DFT results

Within r2SCAN, a Si vacancy near the interface of SiO2 on Si(001) under 1.5% biaxial compression (2.1 Å into the Si from interface 1, at a site bonded to 4 Si) (remark: one site in one model; shallow levels aren't counted) is found to have a stable charge with the Fermi level at the VBM of Si of 1 e and a stable charge with the Fermi level at the CBM of Si of -1 e. Within HSE06, H_i near the interfaces of HfO2 with a SiO2 interlayer on Si(001) (1.6 Å into the amorphous SiO2 from interface 1, the upper (001) face of Si against SiO2, bonded to 1 Si at charge +1, bonded to 1 Si at charge -1) (remark: one site in one model; shallow levels aren't counted; probably a metastable form) is found to have a stable charge with the Fermi level at the VBM of Si of 1 e and a stable charge with the Fermi level at the CBM of Si of -1 e.